{"formula": "Mg2YLuAu4Zn4", "sg": "P2/c, No. 13", "case": "2 + 2 superlattice", "xc": "DFT (PBEsol)", "density of states within about 0.4 eV of the Fermi level [states/eV per atom]": 0.436}
{"formula": "MgZn3Hg2TeSSe4", "sg": "Cm, No. 8", "case": "2 + 2 superlattice", "xc": "hybrid DFT (HSE06)", "density [g/cm³]": 5.838, "mean distance to the nearest neighbour [Å]": 2.501, "lattice constant a [Å]": 21.75, "lattice constant b [Å]": 4.178, "lattice constant c [Å]": 13.74, "β of the conventional cell [°]": 90.17}
{"formula": "SnSi2Ge2C", "sg": "Pc, No. 7", "case": "2 + 2 superlattice", "xc": "hybrid DFT (HSE06)", "remark": "doubtful: it includes the strain energy of another functional's geometry", "energy of formation [eV per atom]": 0.37}
{"formula": "Ba2AgIrS4", "sg": "C2/m, No. 12", "case": "1 + 1 superlattice", "xc": "DFT-LDA", "remark": "doubtful: it includes the strain energy of another functional's geometry", "energy of formation [eV per atom]": -1.10}
{"formula": "BaPt2BiSb", "sg": "P2_1/m, No. 11", "xc": "PET-MAD-S 1.6 (machine-learned potential)", "volume [Å³ per atom]": 25.3}
{"formula": "Ba2CPNI2", "sg": "Cm", "xc": "DFT (PBEsol)", "volume [Å³ per atom]": 32.9}
{"formula": "IrCd2Sn2", "sg": "P4/nbm, No. 125", "case": "2 + 2 superlattice", "xc": "DFT (r2SCAN)", "energy of formation [eV per atom]": 0.02}
{"formula": "Y2CSe", "sg": "R3m", "xc": "hybrid DFT (HSE06)", "volume [Å³ per atom]": 20.1}